| crystal | space group | method | remark | θD from the mean sound velocity [K] |
|---|---|---|---|---|
| TiCoNi2Al2 | Cmmm | PBEsol | - | 496.0 |
| trigonal MgNi5Te6 | P-31m | r²SCAN | - | 225.0 |
| tetragonal MgPb4SSe4 | I4 | PET-MAD-S 1.6 (machine-learned potential) | - | 197.4 |
| rhombohedral As4La8S3Sb | R-3m | r²SCAN | - | 289.4 |
| orthorhombic As2BaMgSn | Cmc21 | PBEsol | - | 228.7 |
| Sc6CuAuAl4 | I4/mmm | HSE12s | - | 406.1 |
| CdZnSiGeAs4 | I-4 | r²SCAN | - | 316.1 |
| monoclinic Ba3O8Sr3Ti | C2/m | SevenNet-l3i5+D3(BJ) (machine-learned potential) | - | 376.2 |
| Ta2Co3Ru | R-3m | PET-OMat-S (machine-learned potential) | - | 399.8 |
| monoclinic BaCaO6Zn4 | C2/m | MACE-MPA-0 (machine-learned potential) | - | 429.6 |
| monoclinic AcLaSe4Tl2 | P2/m | PBEsol | - | 175.0 |
| La5Ir2Zn5 | C2/m | PBEsol | - | 147.1 |
| tetragonal Cu4MoTaTi6 | I4/mmm | EAM (force field) | doubtful: it relaxed to a cell whose proportions differ from the given one's by over 8% | 338.6 |
| orthorhombic CoNiSi2Ti2 | Pmc21 | PBEsol | - | 613.9 |
| BeCdSi2P4 | Ama2 | PET-OMat-S (machine-learned potential) | - | 422.3 |
| Na2AgI2Cl | Immm | MACE-MPA-0 (machine-learned potential) | - | 122.2 |
| monoclinic InMgN3Si | Cc | PET-MAD-S 1.6 (machine-learned potential) | - | 619.3 |
| tetragonal Br5InNa4 | I4/m | PBEsol | - | 181.9 |
| YRhAu2 | I-4m2 | PBEsol | - | 257.5 |
| MgRh2Ni | I-4m2 | PBEsol | - | 420.3 |
| tetragonal Ba2OSnSr | P4/mmm | PBEsol | - | 247.1 |
| cubic FeIrRhSc | F-43m | PBEsol | - | 348.8 |
| rhombohedral CaH2N2Sr3 | R-3m | r²SCAN | - | 389.1 |
| monoclinic SSe4Sn6 | C2 | PET-OMAD-S (machine-learned potential) | - | 154.7 |